DFT results

Task: estimate the HSE result for the (010) face of ScInN₂ (Pmmn, orthorhombic) (9.1 Å thick layer).
Answer: calculated electronic band gap 2.4 eV

Q: What does GGA-PBEsol give for the (001) face of RbF (Fm3̄m, cubic) (16.4 Å thick layer)?
A: The valence band maximum below the vacuum level is 5.4 eV.